Calculated properties

rev-vdW-DF2 gives a neutral vacant Si site (Va_Si) (site 5 of 11) in Ge₃Si₁₁ in No. 160 (42-atom host supercell) a calculated electronic gap between occupied and empty levels of 0.000 eV.